Computed values

| crystal | system | functional | remark | result |
|---|---|---|---|---|
| (101) face of alpha-cristobalite SiO2 carrying 4.9 hydroxyls per square nanometre as single silanols | surface O atom (bonded to H and Si, and to Hf of the adsorbate; level with the adsorbate-free surface's top heavy atom) beside the adsorbed product of the step Hf-O-H* + AlMe3 → Hf-O-AlMe2* + CH4 (earlier: HfCl4 binds at O-H and loses Cl as HCl, then H2O replaces the grafted group's Cl with OH, releasing HCl (three times)), coverage = 0.61/nm2 | r2SCAN+rVV10 | the product may have lower forms | internuclear distance of the oxygen-hydrogen bond 0.97 Å; internuclear distance of the oxygen-silicon bond 1.68 Å; r(O_surf–Hf_ads) 2.25 Å |
| hydroxyl-terminated α-Al2O3(0001) at a bridging OH coverage of 15.3 nm⁻² | surface O atom (bonded to H and 2 Al, and to Ru of the adsorbate; donating 2 H bonds to O; level with the adsorbate-free surface's top heavy atom; one of 2 alike) beside the adsorbed product of the step O-H* + Ru(EtCp)2 → O-Ru(EtCp)* + EtCpH, coverage = 0.73/nm2 | r2SCAN+rVV10 | the product may have lower forms | internuclear distance of the oxygen-hydrogen bond 0.98 Å; smallest bond length d(O–Al) 1.85 Å; distance from O to its farthest bonded Al neighbor 1.98 Å; r(O_surf–Ru_ads) 2.25 Å; shortest donated H···O hydrogen-bond length 2.03 Å |